Calculated properties

Br4 Cl2 Er1 Li2 Rb1 (space group C2, monoclinic) by HSE06, on the structure from r²SCAN+rVV10, of the electrons alone, at long wavelengths → Δn (HSE06) 0.103, HSE06 refractive index 1.626
stannic sulfide (SnS<sub>2</sub>) (space group Fd-3m, cubic) by HSE06, on the structure from r²SCAN+rVV10, of the electrons alone, at long wavelengths → Δn (HSE06) 0.000, HSE06 refractive index 2.505 [experiment: SnS2 (CdI2 type, P-3m1): size of the birefringence 0.69 (single crystal, at 690 nm), refractive index 2.72 (single crystal, at 2100 nm, in the basal plane, 300 K, reflectivity)]
Fe1 Gd1 O6 Pb1 Ti1 (space group Pc, monoclinic) by HSE06, on the structure from r²SCAN, of the electrons alone, at long wavelengths → Δn (HSE06) 0.015, HSE06 refractive index 2.431
Gd1 O3 Ta1 (space group Amm2, orthorhombic) by HSE06, on the structure from r²SCAN, of the electrons alone, at long wavelengths → Δn (HSE06) 0.716, HSE06 refractive index 2.514
O8 Se2 Te1 Ti1 (space group Ibca, orthorhombic) by HSE06, on the structure from r²SCAN+rVV10, of the electrons alone, at long wavelengths → Δn (HSE06) 0.060, HSE06 refractive index 2.159
Gd1 Ir3 O6 (space group C2/m, monoclinic) by HSE06, on the structure from r²SCAN, of the electrons alone, at long wavelengths → Δn (HSE06) 0.416, HSE06 refractive index 2.320
BaBe(CN2)2 (space group Pnma) by HSE06, on the structure from r²SCAN+rVV10, of the electrons alone, at long wavelengths → Δn (HSE06) 0.401, HSE06 refractive index 1.823
Mo1 O8 Ti1 W1 (space group P2<sub>1</sub>, monoclinic) by HSE06, on the structure from r²SCAN+rVV10, of the electrons alone, at long wavelengths → Δn (HSE06) 0.168, HSE06 refractive index 2.330
Be1 C8 Li2 Si4 (space group Imm2, orthorhombic) by HSE06, on the structure from r²SCAN, of the electrons alone, at long wavelengths → Δn (HSE06) 0.125, HSE06 refractive index 2.044
La2 O11 Ti4 (space group R-3c, rhombohedral) by HSE06, on the structure from r²SCAN, of the electrons alone, at long wavelengths → Δn (HSE06) 0.069, HSE06 refractive index 2.354
gadolinium orthoferrite (GdFeO3) by HSE06, on the structure from r²SCAN, of the electrons alone, at long wavelengths → Δn (HSE06) 0.039, HSE06 refractive index 2.264
lithium metaborate (LiBO<sub>2</sub>) (space group C2/m, monoclinic) by HSE06, on the structure from r²SCAN, of the electrons alone, at long wavelengths → Δn (HSE06) 0.153, HSE06 refractive index 1.574